DFT results

formula & space group & functional & result \\
\hline
cesium rubidium aluminum chloride Cs2RbAlCl6 & Fm-3m & r2SCAN+rVV10 & mean atoms-in-molecules (AIM) basin volume for Cs 40.4 Å^3; mean atoms-in-molecules (AIM) basin volume for Rb 24.9 Å^3; mean atoms-in-molecules (AIM) basin volume for Al 4.1 Å^3; mean atoms-in-molecules (AIM) basin volume for Cl 33.1 Å^3 \\
C10H16BrN2S4Sb & P-1 & r2SCAN+rVV10 & m_e* (DOS) 2.3 mₑ; N_c at 300 K 8.7e+19 cm⁻³; splitting between the lowest and second-lowest conduction bands 0.24 eV; m_h 18 mₑ; valence-band density-of-states effective mass 12 mₑ; 300 K effective density of valence-band states N_V 1.1e+21 cm⁻³ \\
MgPtCuZn & I-4m2 & r²SCAN & spectral width of the hyperbolic regime 0.00 eV; average interband dielectric loss factor ε″ over the 800–2500 nm band 32 \\
rubidium protactinium sulfide Rb2Pa2S5 & Cmce & r2SCAN+rVV10 & m_e* (DOS) 8.6 mₑ; N_c at 300 K 6.3e+20 cm⁻³; splitting between the lowest CB and the next like-spin CB 0.00 eV; ΔE from CBM to opposite-spin CBM 0.04 eV; m_h 4.5 mₑ; valence-band density-of-states effective mass 2.9 mₑ \\